Simulation summary

Within r2SCAN, the Sn-decorated Σ3(112)/[1-10] STGB in fcc-Ir (substituting for Ir, 1.38 solute atoms per nm²) is found to have a shortest Sn-Ir contact of 2.65 angstrom, a q_Bader(Sn solute) of 1.11 e and a solute-induced expansion normal to the boundary (relative to the clean boundary) of 0.06 angstrom.